NbSe2 (space group #194), -1% (0001) biaxial strain
functional: rev-vdW-DF2
calculated E_gap: 0.00 eV
experiment: unstrained NbSe2 (trigonal prismatic polymorph): band gap 0 eV (a metal, no gap)